DFT-r2SCAN gives Mn4CoRu3 [P4/mmm, #123] a spectral position of the reflectivity minimum of 670 nm and a minimum reflectance of the dip of 55 %.